DFT results

When a random substitutional alloy of Sc0.5Zr0.5Au3 in Pmmn, no. 59 is calculated with DFT (r2SCAN), the alloy formation energy relative to the end members is -1.5 meV/atom, the alloy interaction parameter is -0.023 eV per shared site, the crystallographic density Dx is 15.11 g/cm^3 and the volume in excess of the Vegard's law prediction is 0.0 %.

When the (10-1) surface of PrVO3 in P21/c (ending in 2 O over O, from the bulk band edges) is calculated with r2SCAN+U (remark: 4f levels left out), the E_vac − E_VBM is 3.98 eV.